Computed values

Crystal  Symmetry  Case  experiment  Functional  Remark  Mean electron mass [electron masses]
GdAgOSe  P4/nmm  -  -  PBEsol  -  0.19
Y2C3N6  C2/m  +2% uniaxial strain along [010], other dimensions held  -  PBEsol  -  0.79
SnI2O3S2  P3121  -  -  r2SCAN+D3(BJ)  -  2.23
Ba2PbO2S2  P2_1/m  -  -  PBEsol  doubtful  0.41
TeO2  C2/c  under +3% shear between [100] and [010]  -  HSE06+D3  -  0.49
SeO2  P2_12_12_1  under +2.4% shear between [100] and [001]  -  MGGAC  -  1.41
Ba3Ga3Si2SbO14  P321  -  -  revTPSS  -  0.42
SnC  P6_3mc  +1.6% [11-20] uniaxial strain  -  TPSS  -  0.06
H6SeSBr2  R3m  +0.5% biaxial strain in the (0001) plane  -  HSE06+D3  -  0.34
rhombohedral perovskite LaGaO3  -  under +1.8% shear between [0001] and [1-100]  -  OFR2  -  0.48
C10H5ClO3  P-1  P = 2 GPa  -  rVV10  -  4.06
Ba4BiI5  Immm  under +3.38% shear between [010] and [001]  -  r2SCAN  -  0.44
SrCa2Te3  C2/m  ordered C2/m structure  -  PBEsol  doubtful  0.34
C32H22Br2O2  P-1  -  -  HSE06+D3(BJ)  -  2.54
Sr3As2  P-3m1  -  -  HISS  -  0.42
Pb4GeTe5  I4  -  -  LDA  -  0.28
MgSbTe2Br  C2/m  -  -  PBEsol  -  0.21
BaPb2Te3  P-3m1  -  -  HSE06  -  0.25
InB3N4  Amm2  +1.5% (010) biaxial strain, out-of-plane dimension fixed  -  r2SCAN  doubtful: two programs disagree under PBEsol  0.36
K4CuAgSbBi  Cm  +1.5% [001] uniaxial strain  -  PBEsol  -  0.26
hexagonal ZnSe  -  -1.5% [1-100] uniaxial strain  unstrained ZnSe (cubic, F-43m): electron mass = 0.16 m_e  PBEsol  -  0.10
NaInHfF6  P312  -  -  AK13  doubtful  3.03
C6H6AlIO2  P-1  -  -  rev-vdW-DF2  doubtful  4.85
Ag4SiGeS6  P1  -  -  PBEsol  -  0.15